hybrid DFT (HSE06) gives La$_{7}$YNb$_{24}$O$_{72}$ (Cm) a calculated VBM–CBM gap of 3.31 eV.